[r²SCAN+rVV10] pristine InP(110), reaction PH2C(CH3)3(g) → PHC(CH3)3* + H* (dissociative adsorption; PHC(CH3)3 goes to the In atom and H to the P atom) at two top atoms that face each other across a trough (bare In and bare P), 1.47 nm² supercell (remark: charges from the smooth valence density): QTAIM charge on the reacting In atom at the transition state = 0.88 e, QTAIM charge on the reacting H atom at the transition state = 0.01 e